Task: estimate the PBEsol result for CsSc3Zr2N6 (space group P-3m1).
Answer: shear modulus 102 GPa and Young's modulus 253 GPa

Task: estimate the r2SCAN result for rhombohedral Nd6La13O28 (space group R-3m, no. 166).
Answer: shear modulus 45 GPa and Young's modulus 120 GPa